Within GGA-PBEsol, CuBaPS4 in #82 (remark: doubtful) is found to have a hole mass (harmonic mean over directions) of 3.316 m_e.
Within WC, Ti2Au2AlTl in P-4m2 is found to have a hole mass (harmonic mean over directions) of 0.924 m_e.
MgBa2F6 in #139 was studied in GGA-PBEsol (remark: doubtful), where its hole mass (harmonic mean over directions) equals 2.363 m_e.
Within HSEsol, GeH3Br in Cmc21 (remark: doubtful) is found to have a hole mass (harmonic mean over directions) of 1.363 m_e.
Within r2SCAN meta-GGA, triclinic magnesium pyrovanadate (under biaxial strain of -1.5% in the (001) plane) (remark: doubtful) is found to have a hole mass (harmonic mean over directions) of 2.567 m_e.
AsCl5 in P21/c (on the lattice of SbCl5) was studied in DFT-LDA (remark: doubtful), where its hole mass (harmonic mean over directions) equals 5.330 m_e.
Within r2SCAN meta-GGA, ordered Cd0.75Zn0.25Se in #160 is found to have a hole mass (harmonic mean over directions) of 0.253 m_e, a shear modulus (Hill average) of 17.19 GPa, a Young's modulus (Hill average) of 46.61 GPa, an elastic constant C11 of 79.53 GPa and an elastic constant C12 of 40.48 GPa.
Within r2SCAN+rVV10, SnPSe in #52 (under biaxial strain of -3% in the (001) plane) is found to have a hole mass (harmonic mean over directions) of 0.586 m_e, an energy relative to the unstrained cell of 13.38 meV/atom and a mean in-plane stress, positive in tension of -2.638 GPa.